Calculated properties

compound	symmetry	method	remark	formation energy per atom [eV/atom]
GeSiCSn	P$\bar{4}$m2	r2SCAN meta-GGA	doubtful: it includes the strain energy of another functional's geometry	0.51
B$_3$N$_2$P	P$\bar{6}$m2	rev-vdW-DF2	-	-0.31
NaBiTi2O6	C2/m	DFT (PBEsol)	-	-2.48
BaHg$_2$Si$_2$Se$_7$	Pc	PET-MAD-S 1.6 (machine-learned potential)	-	-0.71
Hf$_2$Zr$_2$C$_3$N	R$\bar{3}$m	DFT (PBE)	doubtful: it includes the strain energy of another functional's geometry	-1.17
Mo$_2$ZrVSe$_8$	P$\bar{3}$m1	rVV10	-	-0.62
Zn3PAs	Pmm2	PBE+D3	doubtful: it includes the strain energy of another functional's geometry	-0.10
Mo4S2SeTe5	P3m1	DFT-LDA	-	-0.46
ZnSiN$_2$	R$\bar{3}$m	vdW-DF2	-	-0.35
GeSb$_2$S$_2$Te$_2$	Imm2	PET-OMat-S (machine-learned potential)	-	-0.07
Cs$_2$Mn$_4$O$_9$	I$\bar{4}$2d	PBE+U	-	-1.65
Pt$_3$Al$_7$	Im$\bar{3}$m	DFT (PBEsol)	doubtful: it includes the strain energy of another functional's geometry	-0.71
AlVTe$_4$	I$\bar{4}$	DFT (PBEsol)	-	-0.08
Ge$_2$BiSb$_3$Te$_8$	Cm	DFT (PBEsol)	-	-0.01
TaNb$_2$CN$_2$	Immm	MACE-MPA-0 (machine-learned potential)	-	-0.82
In$_4$Al$_2$N$_3$Sb$_3$	P3m1	PET-OMat-S (machine-learned potential)	-	0.14
PbZrO$_2$Se	P4/mmm	DFT-LDA	-	-2.01
D019 Ti$_3$In	-	LAK	doubtful: it includes the strain energy of another functional's geometry	-0.11
CaPd$_2$Ge$_2$	I4/mmm	DFT (PBE)	-	-0.70
P4O4SeTe	C2/m	PBE+D3(BJ)	-	-0.58
Hf2ZrTiO8	Cmmm	LAK	doubtful: it includes the strain energy of another functional's geometry	-3.75
Mn$_5$B$_2$Si	I4/mcm	DFT (PBE)	-	-0.41
Ca$_3$Fe$_3$Sb$_4$	Fdd2	DFT (PBE)	-	-0.27
WMo$_7$N$_8$	Cm	SevenNet-0 (machine-learned potential)	-	-0.46
BiScSb$_2$Te$_6$	R3m	r²SCAN+rVV10	doubtful: it includes the strain energy of another functional's geometry	-0.48
InGaO$_2$	R3m	SevenNet-0+D3(BJ) (machine-learned potential)	-	-1.29
Zr$_2$SiGe	Pmn2$_1$	PBE+rVV10L	-	-0.90
Ta$_4$HfNbC$_2$N$_4$	P3m1	BLYP	doubtful: it includes the strain energy of another functional's geometry	-0.98
NaTi6Mn2O13	R-3	PBE+U	-	-3.00
EuZnSi	Immm	DFT (PBEsol)	-	-0.55
K$_2$TaNbO$_6$	Fm$\bar{3}$m	r²SCAN+rVV10	-	-2.90
LaLuO$_3$	P3m1	DFT (PBEsol)	-	-3.50